First-principles data

SiC (silicon carbide) in P6₃mc, N_i at a pure-edge threading dislocation with b = 1/3⟨11-20⟩, 4H polytype, Burgers vector 1/3⟨11-20⟩, line along [0001], glide plane (1-100), lowest core structure found, one defect per 10.1 Å of line by r²SCAN (remark: this method missed its lab check in Si; the clean core has a lower form, which was corrected for; may not be converged with the cell's size; a better reconstructed core would probably bind less) → binding energy to the dislocation in charge state 0 (positive = attractive) 7.10 eV, binding energy to the dislocation in charge state -1 (positive = attractive) 7.42 eV
reaction HfH(NH2)CpCl* → Hf(NH2)CpCl* + H* on Hf/N-terminated HfN(100) by RPBE//rev-vdW-DF2 (remark: this method puts whole depositions too far uphill) → reaction energy with each species adsorbed separately 0.61 eV
the reactant complex of the gas-phase abstraction Ir(Me-amd)(CO)2 + Cl → Ir(CH3NC(CH2)NCH3)(CO)2 + HCl, doublet; Me-amd: N,N'-dimethylacetamidinate by PBE0-D3(BJ)//ωB97X-D3(BJ) (remark: not checked against measurements) → ΔH(298 K) relative to separated reactants -182.3 kJ mol⁻¹
amorphous In-Ga-Zn-O (In:Ga:Zn = 3:1:1), Zn atom (bonded to 4 O at 1.91 to 2.01 Å), defect-free, quenched sample 6 by r2SCAN with semicore states (remark: such values missed their lab check; a learned potential made the glass) → ⁶⁷Zn quadrupole coupling C_Q (eQV_zz/h) 17.1 MHz
Nb (niobium), vanadium–vacancy pair moving on the Nb sublattice, path: the lowest for long-range travel by r²SCAN (remark: an unconfirmed saddle) → migration barrier 0.82 eV
Al3Zr in Pm-3m, interstitial O next to a vacancy of Al by GGA-PBEsol (remark: not checked against measurements; probably only metastable against splitting into two defects) → ΔEf relative to the most stable O site (Al-rich limit set by E_f = 0 for a native defect) 1.38 eV, ΔEf relative to the most stable O site (Zr-rich limit set by E_f = 0 for a native defect) 0.57 eV, formation energy relative to the most stable O site, at the midpoint of the chemical potential range 0.79 eV
amorphous ternary oxide containing gallium and zinc in a mole ratio of 2 to 1, Zn atom (bonded to 4 O; 3.32 Å from the defect) at interstitial H (charge +1; as a hydroxyl; nearest metals Ga at 2.3 Å, Zn at 2.6 Å, Zn at 2.6 Å, Ga at 3.0 Å and Zn at 3.3 Å) by HSE06 on r2SCAN geometries (remark: such values missed their lab check; a learned potential made the glass; the sign means little, as η is near 1) → ⁶⁷Zn quadrupole coupling C_Q (eQV_zz/h) 10.7 MHz
InGaZnO₄ (IGZO) in P2/m, pair made of a Ga-on-Zn antisite defect and interstitial O, with its cations ordered, net spin 1 μB at charge 0 and 0 μB at charge -1 by r²SCAN (remark: one charge is never the lowest (negative U); from an extrapolated curve; such barriers missed their lab check, and real ones can be far lower) → ΔEb for hole capture, q = -1 (classical, from potential energy curves along the configuration coordinate) 0.00 eV
IrO₂ (iridium oxide) in P4₂/mnm, Ga diffusion by exchange with a vacancy, on Ir's site, paired with a vacancy of Ir, rich limits set by the pure elements or spontaneous vacancies, ignoring other compounds by optB86b-vdW on r2SCAN geometries (remark: the same calculation in r2SCAN missed its lab check; diffusion in real samples may be far faster) → Ea for diffusion, equilibrium cv, Ir-rich 7.70 eV, Ea for diffusion, equilibrium cv, O-rich 4.86 eV
perovskite CaTiO3 with 2 Bi for Ca and 2 Sc for Ti in 8 formula units, one quasi-random cell, stress-free, space group P1, pseudocubic axes a ≤ b ≤ c, single domain at 0 K and fixed strain by r2SCAN+rVV10 with PBEsol's Born charges and ε∞ (remark: this method missed its lab check; the perovskite cell's tilts and polarity may come from its cation order; the field probably drives it into or near another form; the cell is polar, so this may be a frozen ferroelectric's response; r2SCAN+rVV10 overestimates undoped CaTiO3's permittivity) → effective dielectric constant along the a axis over a ±1 MV/cm field range 145, P_ind at 1 MV/cm along the less polarizable of +a and −a 7.54 μC/cm2, Wst (1 MV/cm, E ∥ a, stiffer sense) 3.70 J/cm³, dielectric polarisation induced along a by a 1 MV cm⁻¹ field in the higher-permittivity sense 17.88 μC/cm2, capacitive energy density at an a-axis electric field of 1 MV/cm with the softer polarity 8.66 J/cm³
bilayer of α-In2Se3-type Ga2Te3 (fourfold side up) on α-In2Se3-type Ga2Te3 (fourfold side down) midway between AbBcA BcAaB and AbBcA CaBbC stacking, sites lettered from the bottom, anions in capitals by rev-vdW-DF2 (remark: not checked against measurements; rough, as the gap is nearly or fully closed; a layer's own planes slip at some shifts, so it may keep its form only by symmetry; sensitive to the choice of valence shells) → vertical separation between the closest atomic planes of neighboring layers 2.943 angstrom
Ga dangling bond back-bonded to three N atoms near the HfO₂/GaN(0001) interface, 0.7 Å into the GaN from interface 1, the Ga face, (0001), of GaN against HfO2, total charge 0, reaction: Ga• + H2O → Ga-OH + H by r2SCAN+rVV10 (remark: one path at one site in one model; the released atom ends up bonded, not free; a doubtful saddle; no saddle lies above both ends; not checked against measurements) → TS energy referenced to the separated reactants, neutral dangling bond and gas-phase H₂O -0.07 eV